DFT results

ordered AlP0.5As0.5 [I-42d, #122] by MS-PBEl => volume 22 Å³ per atom
ordered Mg0.2Zn0.8Rh [P4/mmm, #123], (110) face, 8.5 Å film by r2SCAN meta-GGA => surface energy 1.8 J/m²
beta-CrRbCl3 [C2/m, #12], (100) face, 6.0 Å film by r²SCAN+rVV10 (remark: not the ground state) => ionization potential 3.7 eV
Pt2Rh5 [I4/mmm, #139] by PET-OMat-S (machine-learned potential) => shear modulus (Hill average) 110.6 GPa, Young's modulus (Hill average) 288.3 GPa, elastic constant C11 427.8 GPa, elastic constant C12 127.8 GPa, elastic constant C13 182.6 GPa, elastic constant C33 360.0 GPa
nickel germanide [P4/nmm, #129], (001) face, 14.4 Å film by HSEsol+SOC => calculated band gap 0.0 eV
BiNiF5 [C2/c, #15], Fe(Ni) defect, 1 in 4 by HISS (remark: not the ground state; doubtful) => calculated widest gap near the Fermi level 4.501 eV
Ni4Co4Fe [I4/mmm, #139], (001) face, 6.9 Å film by DFT-LDA (remark: doubtful: it includes the strain energy of another functional's geometry) => surface energy 3.4 J/m²
tantalum dioxide [I41/a, #88], Nb(Ta) defect, 1 in 8 by r2SCAN meta-GGA => substitution energy 0.1 eV